{"formula": "rhombohedral W2Ta2O11", "sg": "#166", "xc": "HISS", "remark": "doubtful", "directional harmonic mean hole mass ⟨1/mh*⟩⁻¹ [m0]": 1.979}